DFT results

compound; symmetry; case; theory; remark; largest single-site spin moment (m_max) [μ_B]; expt.
InMnGaF6 (indium manganese gallium fluoride); P312, No. 149; -; Hartree-Fock; -; 4.607; -
(001)-oriented trirutile-type NiTa2O6 surface; -; 4.5 Å slab; r2SCAN; -; 1.641; -
CsTiTe2 (cesium titanium telluride); C2/c, No. 15; -; r2SCAN; -; 0.969; -
Zn16CS15; P3m1, No. 156; -; LDA; doubtful: the moment doesn't fit the electron count, so bands are partly filled on this k-mesh; 0.221; -
Ca2MnWO6; P21/c; neutral O vacancy (next to 1 Ca, 1 Mn and 1 W), 40-atom cell; r2SCAN; not the ground state; 4.282; -
ScVO3; Pnma; (001) surface, 7.5 Å film; HSE06; -; 1.624; -
Rb2MnCl6 (rubidium manganese chloride); Fm-3m, No. 225; -; r2SCAN; -; 3.010; -
CoB2SnO6; R-3; -; HLE17; -; 2.697; -
Mg3MoO6 (magnesium molybdenum oxide); R-3, No. 148; Mg_i^0, 40-site supercell; HSE06; doubtful: differences from other cells or methods may come from unequal k-meshes, smearings or other settings; 0.576; -
CuNiO2; C2/m; (100) surface, 7.2 Å film; HSE06; doubtful; 1.658; -
Zr2VC (zirconium vanadium carbide); P63/mmc, No. 194; (10-10) facet, 11.1 Å slab; r2SCAN; doubtful: the cells may differ in a second way, such as a distortion that only some of them made, so their differences needn't come from the stated change; 2.381; -
Fe5Si3 (iron silicide); P63/mcm, No. 193; -; HSE06; -; 2.590; ordered moment 1.55 μB (D8_8 (Mn5Si3 type), for Fe, 0 K, 6g site)
CsNaPH; P3m1; Ca substituting for Na, 1 in 9; HSE06; doubtful: the result may have an error that comes from the set-up or the analysis; 0.050; -
CaV3O8 (calcium vanadium oxide); C2/m, No. 12; (110) facet, 9.3 Å slab; vdW-DF2; -; 0.802; -
Ba2V3O9 (barium vanadium oxide); P21, No. 4; -; mBEEF; -; 1.050; -
CuTa2O6 (copper tantalum oxide); P-1, No. 2; (001) facet, 17.8 Å slab; r2SCAN; not the ground state; 0.705; -